DFT results

Within r²SCAN, CoNiSi2 (Pmn2_1) is found to have an E_f of -0.46 eV atom⁻¹. Cr2V (Fd-3m) was studied in PBEsol+DMFT, where its largest persistent d-electron local moment in the paramagnet equals 0.289 μB, its largest instantaneous d-electron local moment equals 1.951 μB and its quasiparticle mass enhancement equals 1.296. Within PET-OMAD-S+D3(BJ) (machine-learned potential), Al6As5Sb (C222) (at 3 GPa) is found to have a lattice thermal conductivity (κxx + κyy + κzz)/3 at room temperature of 27.74 W/m-K and an average κL at room temperature (isotopically pure) of 27.93 W/m-K. AuCoCuSn (P3m1) (under an applied pressure of 10 GPa) was studied in PET-OMat-S (machine-learned potential), where its volume equals 16.1 Å^3/atom. Within GGA-PBEsol, BCaPPt2 (I4mm) is found to have a density of states within about 0.2 eV of the Fermi energy of 0.436 states/eV per atom, a direction-averaged ωp of 3.182 eV, a basal-plane Drude plasma energy ħω_p of 2.469 eV, a c-axis unscreened plasma energy of 4.264 eV, a ρ0λ averaged over transport directions of 21.05 10⁻¹⁶ Ω m² and a ρ0λ within the basal plane of 32.57 10⁻¹⁶ Ω m². Within rSCAN, InTi3Zn2 (P4/mmm) is found to have a density of states within about 0.2 eV of the Fermi energy of 1.009 states/eV per atom. AsF5K2 (I4mm) was studied in SCAN+rVV10, where its electron effective mass m* equals 1.15 m_e. Within OFR2, Al5W (R32) (+2.4% [1-100] uniaxial strain) is found to have a volume of 15.2 Å^3/atom. Bi2O2Te (bismuth oxytelluride) (I4/mmm) (+0.8% biaxial strain parallel to (110)) was studied in HSE, where its theoretical direct band gap equals 1.625 eV, its strain energy per atom equals 1.263 meV atom⁻¹ and its average in-plane normal stress (+ tensile, − compressive) equals 1.226 GPa. ordered Ba0.5Sr0.5Al2S2Se2 (C222) was studied in DFT-LDA, where its electron effective mass m* equals 0.66 m_e. C4HfSi2V (P3m1) was studied in SevenNet-0 (machine-learned potential), where its lowest Γ-point phonon frequency excluding acoustic modes (imaginary reported as negative) equals 73.12 1/cm. SnInAsSe (P3m1) was studied in r2SCAN+rVV10, where its volume equals 29.2 Å^3/atom. GdKPo2 (P6_3/mmc) was studied in r²SCAN, where its electron effective mass m* equals 0.48 m_e. NbRh2 (Fd-3m) was studied in HSE (remark: without LO-TO splitting), where its highest Γ-point phonon frequency equals 347 1/cm. Within DFT-LDA, AlO4Os (P2_1/c) is found to have a density of states within about 0.4 eV of the Fermi energy of 0.544 states/eV per atom, a DOS spin polarization near EF of -11.01 % and a maximum spin magnetic moment on a single atom of 0.317 μB. MgZn7S6O2 (P3m1) was studied in GGA-PBEsol, where its mean electronic dielectric constant ε∞ equals 5.758, its direction-averaged n(0) equals 2.400 and its extraordinary minus ordinary refractive index equals 0.052.